Computed values

crystal & system & theory & remark & initial-state contribution to the O 1s binding energy shift from the average over O atoms in the defect-free film [eV] \\
\hline
amorphous 1:1:2 indium-gallium-zinc oxide & O atom (neighbours Ga at 1.82 Å (which has 4 O), Zn at 1.89 Å (4 O), Zn at 2.03 Å (4 O)), defect-free, quenched sample 3 & r2SCAN meta-GGA & not checked against measurements; a learned potential made the glass & -0.66 \\